DFT results

Within r2SCAN+rVV10, the reaction Zn-O + H2 → Zn-H + H-O of one molecule with one Zn-O bond in a-ZnSnO₃ (at one 2.07 Å bond picked as typical, with the attacked Zn bonded to 4 O, and the leaving O to 3 Zn and 1 Sn at angles of 80°, 109° and 125° to the bond, with the molecule beside it, before it reacts) (remark: a learned potential made the glass; other bonds change too) is found to have a Bader charge of the attacked Zn of 1.29 e, a Bader charge of the leaving O of -1.26 e, a Bader charge of the molecule's attacking H of -0.04 e and a Bader charge of the transferred H of 0.07 e.
The reaction Zn-O + HF → Zn-F + H-O of one molecule with one Zn-O bond in amorphous Zn2SiO4 (at one 2.03 Å bond picked for a low product, with the attacked Zn bonded to 4 O, and the leaving O to 1 Si and 2 Zn at angles of 91° and 139° to the bond, in the product) was studied in r2SCAN+rVV10 (remark: a learned potential made the glass; other bonds change too; the molecule splits at another bond first; the attacked bond doesn't fully break), where its Bader charge of the attacked Zn equals 1.38 e, its Bader charge of the leaving O equals -1.47 e, its Bader charge of the molecule's F equals -0.77 e and its Bader charge of the transferred H equals 0.67 e.